First-principles data

Within DFT-r2SCAN, Y5Ge3 on 4H-SiC(0001) is found to have an interfacial energy of 1.49 J/m^2.
Within DFT-r2SCAN, ScSi/Si(110), with H segregated at the interface is found to have an interfacial energy of 0.91 J/m^2.
Within DFT-r2SCAN, Ta5Si3/Si(001), with Sr segregated at the interface is found to have an interfacial energy of 1.23 J/m^2.
Within DFT-r2SCAN, VRh3/GaSb(110) is found to have an interfacial energy of 0.46 J/m^2.
Within DFT-r2SCAN, RhO2 on BAs(110) is found to have an interfacial energy of -1.86 J/m^2.
PdGa5 on ZnO(000-1) was studied in DFT-r2SCAN, where its interfacial energy equals 0.65 J/m^2.
Ca on AlGaSb2(001) was studied in DFT-r2SCAN, where its interfacial energy equals -2.60 J/m^2.
TiSi2 on BP(110) was studied in DFT-r2SCAN, where its interfacial energy equals 1.55 J/m^2.